DFT results

Hf2Se8SnV (No. 10), 2D slab, 2 layers / rVV10 (remark: not the ground state) / cleaving energy: 0.37 J/m2
Ag2Ba2Cu2S3Se (No. 8) / DFT-HSE06 / E_f: -1.05 eV/atom